Q: What does r2SCAN+U+rVV10 give for Br$_{2}$ClV [Cmcm, no. 63]?
A: The distance between the nearest vanadium and chlorine atoms is 2.40 angstrom and the distance between the nearest vanadium and bromine atoms is 2.54 angstrom.

Q: What does DFT-r2SCAN give for barium platinum gallium germanide (BaPt$_{2}$GaGe) [I4mm, no. 107]?
A: The distance between the nearest platinum and germanium atoms is 2.50 angstrom, the distance between the nearest platinum and gallium atoms is 2.52 angstrom and the distance between the nearest barium and platinum atoms is 3.53 angstrom.

Q: What does DFT-r2SCAN give for La2MgCu3 [P-3m1]?
A: The distance between the nearest magnesium and copper atoms is 2.75 angstrom and the distance between the nearest lanthanum and copper atoms is 2.97 angstrom.

Task: estimate the r2SCAN+rVV10 result for Cs3AuS2 [R-3c].
Answer: distance between the nearest gold and sulfur atoms 2.31 angstrom and distance between the nearest cesium and sulfur atoms 3.49 angstrom

Q: What does DFT-r2SCAN give for AsMg$_{2}$Rh$_{5}$Si$_{2}$ [P4/mbm, no. 127]?
A: The distance between the nearest rhodium and silicon atoms is 2.34 angstrom, the distance between the nearest rhodium and arsenic atoms is 2.64 angstrom and the distance between the nearest magnesium and silicon atoms is 2.66 angstrom.

Q: What does DFT-r2SCAN give for O$_{25}$PTa$_{9}$ [I-4, no. 82]?
A: The distance between the nearest phosphorus and oxygen atoms is 1.54 angstrom and the distance between the nearest tantalum and oxygen atoms is 1.81 angstrom.

Task: estimate the DFT-r2SCAN result for Cu4Sb [I4/m].
Answer: first-neighbor distance r(Cu–Cu) 2.54 angstrom and distance between the nearest copper and antimony atoms 2.68 angstrom

Task: estimate the DFT-r2SCAN result for Ba6Bi2Te3O18 [Immm].
Answer: distance between the nearest tellurium and oxygen atoms 1.89 angstrom, distance between the nearest bismuth and oxygen atoms 2.29 angstrom and distance between the nearest barium and oxygen atoms 2.79 angstrom

Q: What does DFT-r2SCAN give for Nb$_{2}$O$_{12}$Pb$_{4}$TiZn [Pm, no. 6]?
A: The distance between the nearest titanium and oxygen atoms is 1.76 angstrom, the distance between the nearest niobium and oxygen atoms is 1.83 angstrom, the distance between the nearest zinc and oxygen atoms is 1.96 angstrom and the distance between the nearest lead and oxygen atoms is 2.33 angstrom.

Q: What does DFT-r2SCAN give for platinum uranium sulfide (PtU$_{2}$S$_{4}$) [Fdd2, no. 43]?
A: The distance between the nearest platinum and sulfur atoms is 2.34 angstrom and the distance between the nearest uranium and sulfur atoms is 2.75 angstrom.

Q: What does DFT-r2SCAN give for Ni$_{6}$Zn$_{2}$Al intermetallic [P-62m, no. 189]?
A: The distance between the nearest nickel and zinc atoms is 2.39 angstrom and the distance between the nearest nickel and aluminum atoms is 2.40 angstrom.

Q: What does DFT-r2SCAN give for Hf$_{2}$V$_{3}$Co intermetallic [R-3m, no. 166]?
A: The distance between the nearest vanadium and cobalt atoms is 2.53 angstrom and the distance between the nearest hafnium and vanadium atoms is 2.96 angstrom.

Q: What does DFT-r2SCAN give for Al$_{3}$H$_{3}$O$_{10}$Si$_{2}$ [P-1, no. 2]?
A: The distance between the nearest hydrogen and oxygen atoms is 0.97 angstrom, the distance between the nearest silicon and oxygen atoms is 1.62 angstrom and the distance between the nearest aluminum and oxygen atoms is 1.81 angstrom.

Q: What does DFT-r2SCAN give for barium hafnium sulfide (BaHfS$_{3}$) [R-3c, no. 167]?
A: The distance between the nearest hafnium and sulfur atoms is 2.52 angstrom and the distance between the nearest barium and sulfur atoms is 3.17 angstrom.

Q: What does r2SCAN+rVV10 give for Ba$_{2}$MgBi$_{3}$ intermetallic [Pnma, no. 62]?
A: The distance between the nearest magnesium and bismuth atoms is 2.97 angstrom, the first-neighbor distance r(Bi–Bi) is 2.99 angstrom and the distance between the nearest barium and bismuth atoms is 3.55 angstrom.

Task: estimate the DFT-r2SCAN result for strontium calcium tin nitride (Sr$_{4}$Ca$_{3}$Sn$_{3}$N$_{2}$) [Cmmm, no. 65].
Answer: distance between the nearest strontium and nitrogen atoms 2.43 angstrom, distance between the nearest calcium and nitrogen atoms 2.45 angstrom, first-neighbor distance r(Sn–Sn) 3.15 angstrom and distance between the nearest strontium and tin atoms 3.40 angstrom